a Ga dangling bond (backed by two As and one O) with added H near the interface of Al2O3 on Ga-terminated GaAs(001) (interface 1 (cation-terminated upper (001) face of GaAs under Al$_{2}$O$_{3}$), 0.7 Å into GaAs) was studied in hybrid DFT (HSE06) (remark: one site in one model; a lower structure may be missing; not checked against measurements), where its binding energy (positive if bound) relative to interstitial H 8.1 Å into the GaAs (Fermi level at the VBM of GaAs) equals 0.53 eV, its binding energy (positive if bound) relative to interstitial H 8.1 Å into the GaAs (Fermi level at mid-gap of GaAs) equals 1.78 eV and its binding energy (positive if bound) relative to interstitial H 8.1 Å into the GaAs (Fermi level at the CBM of GaAs) equals 1.88 eV.